First-principles data

RPBE//rev-vdW-DF2 run on AlClF adsorbed on Al-terminated Al3Ta(110) (remark: the same calculation in rev-vdW-DF2 missed its lab check) finished: formation energy (against Al(s), HCl(g), HF(g) and H2(g)) = -2.90 eV
RPBE ΔSCF on r2SCAN+rVV10 geometries run on adsorbate-free Mo (110) facet, surface Mo atom (bonded to 10 Mo, and to W of the adsorbate; level with the adsorbate-free surface's top heavy atom) beside the adsorbed product of the step WF5* → WF4* + F* (earlier: WF6 dissociates at its bond to F), surface concentration Γ = 0.89 nm⁻² (remark: its lab check passed, but had no case like this; the product may have lower forms) finished: core-level Mo 3d5/2 binding energy (from the Fermi level, calibrated to one measured line) = 227.58 eV, core-level Mo 3d5/2 binding-energy shift (relative to the substrate's own line) = -0.32 eV
PBE0-D3(BJ) on r2SCAN+rVV10 geometries run on densified amorphous SiO2, one Kr atom (remark: not checked against measurements; the glass is a bond-switching model) finished: solution energy at the lowest site (from the free gas, negative if bound, median over 5 cells) = 0.29 eV
r²SCAN run on Rh interstitial in hydrogenated amorphous silicon nitride (a-SiN:H, 20 at.% H), averaged over the lowest-energy site in each cell (remark: not checked against measurements; the glass is a bond-switching model) finished: transition level above valence band (+1/-1) = 1.82 eV
HSE run on HfO₂, tetragonal, S.G. P42/nmc, cation sites 12.5% Ga and 12.5% Ta, unstressed, disorder represented by a single Hf₂₄Ga₄Ta₄O₆₄ quasirandom cell (remark: not checked against measurements; the tetragonal cell is distorted, and is tetragonal only on average) finished: shortest edge of the pseudocubic cell = 5.011 Å, middle edge of the pseudocubic cell = 5.033 Å, longest edge of the pseudocubic cell = 5.317 Å
ωB97X-D3(BJ) run on gaseous SiClBr2⁻, singlet, anion of: dibromochlorosilyl radical finished: harmonic wavenumber (mode 1 of 6 in ascending order) = 100 cm-1, harmonic wavenumber (mode 2 of 6 in ascending order) = 122 cm-1, harmonic wavenumber (mode 3 of 6 in ascending order) = 165 cm-1, harmonic wavenumber (mode 4 of 6 in ascending order) = 328 cm-1, harmonic wavenumber (mode 5 of 6 in ascending order) = 350 cm-1, harmonic wavenumber (mode 6 of 6 in ascending order) = 429 cm-1
r2SCAN+rVV10 run on (0001) surface of β-Si₃N₄ bearing 6.0 NH₂ and 6.0 NH per square nanometer, band of the rock of CH3 bonded to Si (the highest in wavenumber of 3 such; 3 modes per cell) at the reacting site after the step N-H* + SiMe3Cl → N-SiMe3* + HCl, 1.5 nm² per periodic cell (remark: such values missed their lab check in r2SCAN+rVV10; the product may have lower forms) finished: harmonic wavenumber (intensity-weighted mean) = 857 cm-1, harmonic wavenumber with D in place of H = 749 cm-1
r²SCAN run on non-crystalline In-Ga-Zn oxide with In, Ga and Zn in a 3:1:1 molar ratio (remark: a learned potential made the glass; sensitive to soft modes) finished: ionic part of the static dielectric constant = 10.1
r2SCAN+rVV10 on r2SCAN geometries run on Ir atom inserted into amorphous HfSiO₄, q = 0, ensemble mean over amorphous models, lowest-energy site in each (remark: not checked against measurements; a learned potential made the glass) finished: solution energy (against bulk Ir) = 3.58 eV, solution energy (against a free Ir atom) = -3.99 eV
harmonic transition-state theory on r2SCAN+rVV10//rev-vdW-DF2 run on Si₂H₆ dissociation (Si₂H₆* → 2 SiH₃*) on the Si termination of IrSi(011) (b < a < c setting) (remark: the same calculation in rev-vdW-DF2 missed its lab check on barriers; it probably has a faster way to split; only an estimate, as no saddle converged; further bonds break past the saddle) finished: log10 of the forward rate constant in s⁻¹ (200 °C) = 6.9, log10 of the forward rate constant in s⁻¹ (300 °C) = 7.7, log10 of the forward rate constant in s⁻¹ (400 °C) = 8.3, log10 of the backward rate constant in s⁻¹ (300 °C, per site at unit coverages) = -16.1, log10 of the reaction probability per collision from the gas (300 °C) = -3.3
PBEsol ΔSCF on r2SCAN+rVV10 geometries run on bare α-Al2O3(0001), surface Al atom (bonded to 3 O, and to Cl of the adsorbate; 0.4 Å above the adsorbate-free surface's top heavy atom; one of 2 alike) beside the adsorbed product of the step HfCl4 → HfCl3* + Cl*, coverage 0.73 per nm² (remark: its lab check passed, but had no case like this; its calibration, in a metal, may not carry over; the product may have lower forms) finished: core-level Al 2p3/2 binding energy (from the vacuum level of the adsorbate-free surface, calibrated to one measured line) = 78.58 eV
ωB97M-V//r2SCAN+rVV10 run on clean (001) surface of anatase TiO₂, etch step CHF3(g) → CF2 (near the surface, with no covalent bond to it) + F (on 1 Ti) + H (on 1 O) (CHF3 breaking its C-F bond), 1.28 nm² slab cell (remark: not checked against measurements; a higher saddle may lie on the way; the saddle covers only a later part of the step) finished: activation barrier (from the adsorbed state) = 0.80 eV, transition-state energy (relative to the separated reactants) = 0.18 eV, overall barrier (largest rise from any state to a later one) = 0.80 eV
HSE run on interstitial H near the interfaces of the Hf₀.₅Zr₀.₅O₂/SiO₂ stack on Si(001), 1.0 Å into the Si from interface 1, the upper (001) face of Si against SiO₂, bonded to 2 Si at charge +1, bonded to 1 Si at charge -1 (remark: one site in one model; not converged with the cell's size; its depth differs with its charge; this method missed its lab check; includes rebonding) finished: mass-weighted displacement ΔQ between the charge states (+1/-1) = 16.7 amu^½ Å
r²SCAN run on VC (Fm-3m), neutral Vac_V, with a reconstruction that moves host carbon off its regular sites, energy of the removed V taken from its elemental phase (remark: not checked against measurements; run without spin, though r2SCAN would give the crystal moments) finished: defect formation energy = 4.51 eV
r2SCAN + one-dimensional multiphonon theory with HSE06 coupling run on 4H-SiC (P6₃mc), Pt_Si, hexagonal Si site, spin moment 0 μB in charge state +2 and 1 μB in charge state +1 (remark: such values missed their lab check badly, and real capture can be far faster) finished: direct multiphonon capture cross-section at 300 K (hole capture at charge +1) = 4.9e-19 cm²
ωB97M-V/SMD//B3LYP-D4 run on aqueous reaction Si(OH)₃-NHSiH₃ + HF + HCl (Si–N cleavage, silicon nitride cluster model), 3 more waters included explicitly, 1 mol dm⁻³ etchant with its components already associated, proceeds associatively (remark: this method missed its lab check; the change with temperature is unreliable; ωB97M-V's Si-N barriers are far below those from measured etch rates) finished: Gibbs energy barrier at 80 °C (largest rise from the reactants or any minimum reached first) = 31.9 kJ/mol, log10 of the Eyring rate per bond in s⁻¹ (80 °C, 1 mol/L of preassociated etchant) = 8.2
r2SCAN+rVV10 run on a free-standing (100) film of 8 cation layers cut from rock salt (Fm-3m) AlN, bare (remark: the same calculation in HSE06 missed its lab check; the k-mesh can miss a band edge) finished: ionisation energy (from the bulk band edge, mean of both faces) = 4.84 eV
PBE0-D3(BJ) run on the gas-phase reaction Ba(guan)2 → Ba(guan) + guan, guan: N,N'-diisopropyl-2-dimethylamidoguanidinato (remark: not checked against measurements) finished: bond dissociation enthalpy at 298 K = 366.5 kJ/mol, reaction entropy at 298 K and 1 bar = 209 J/(mol K)
rev-vdW-DF2 run on CO-covered Si-terminated tetragonal WSi₂(112), slab cell with a surface area of 1.24 nm² (remark: not checked against measurements; at best metastable in rev-vdW-DF2; a forced packing, past saturation) finished: mean adsorption energy per adsorbate (negative if bound) (12.9 per nm²) = -0.35 eV
harmonic transition-state theory on rev-vdW-DF2 run on bond-breaking step that turns adsorbed Al(CH₂CHCH₂)Cl₂ into adsorbed Al(CH₂CHCH₂)Cl plus chlorine adatom on Al/Ni-terminated NiAl(110) (remark: this method missed its lab check on barriers) finished: log10 of the forward rate constant in s⁻¹ (200 °C) = 9.4, log10 of the forward rate constant in s⁻¹ (300 °C) = 10.1, log10 of the forward rate constant in s⁻¹ (400 °C) = 10.5, log10 of the backward rate constant in s⁻¹ (300 °C, per site at unit coverages) = 12.3, log10 of the reaction probability per collision from the gas (300 °C) = 0.0
LAK on r2SCAN geometries run on amorphous InGaZnO4 of low density (5.53 g/cm³), O atom (bonded to 3 Ga and 1 Zn at 1.92 to 2.14 Å), defect-free, quenched sample 7 (remark: such values missed their lab check; a learned potential made the glass) finished: quadrupole coupling C_Q of ¹⁷O = 3.97 MHz
r2SCAN with HSE06 band edges run on monoclinic HfO₂ (P2₁/c), Re_Hf finished: highest stable charge = 3 e, lowest stable charge = -3 e
transition-state theory on r2SCAN+rVV10 run on bare (0001) face of ruthenium, reaction MoO2Cl2 → MoOCl2* + O* at a full inhibitor layer of 3-hexyne (bound by hexyne → C6H9* + ½ H2; 3.2 per nm²), 1.57 nm² slab cell, gas phase at 10 Pa (remark: not checked against measurements; from a constrained structure, not a true saddle; the inhibitors move aside, over an unknown barrier; the top may be a constrained point on the way into the layer; with estimated vibrations) finished: Arrhenius activation energy of the reaction from the adsorbed state (400 °C) = 0.85 eV, log10 of the prefactor of the reaction from the adsorbed state in s⁻¹ (400 °C) = 12.6, log10 of the rate constant of the reaction from the adsorbed state in s⁻¹ (400 °C) = 6.3, log10 of the reverse rate constant in s⁻¹ (400 °C) = 5.3, log10 of the forward rate per site in s⁻¹, ignoring the reverse reaction (400 °C) = -2.0
r²SCAN run on Al substituting for Ru at the Σ3 (112)[1-10] symmetric tilt grain boundary in CsCl-type RuAl, 4.59 solute atoms per nm² (remark: the solute changed the boundary's structure) finished: shortest Al-Ru distance = 2.50 Å, shortest Al-Al distance = 2.58 Å, expansion normal to the boundary, relative to the clean one = 0.04 Å